Simulation summary

Compound	System	Functional	Remark	Result
CH2CCH adsorbed on Al/Rh-terminated RhAl(110) precovered with 5.9 Al(CH3) per nm²	1.01 nm² cell	rev-vdW-DF2	an adsorbed state may be short-lived	d(C_ads–Rh_surf), shortest 2.10 angstrom; d(C_ads–Al_surf), shortest 2.24 angstrom; length of the longest C-H bond within the adsorbed species 1.11 angstrom; longest carbon-carbon bond length in the adsorbate 1.41 angstrom
chd adsorbed on Rh(111) precovered with 11.9 H per nm²	1.01 nm² cell, chd: 1,3-cyclohexadiene	rev-vdW-DF2	-	d(C_ads–Rh_surf), shortest 2.14 angstrom; longest carbon-carbon bond length in the adsorbate 1.53 angstrom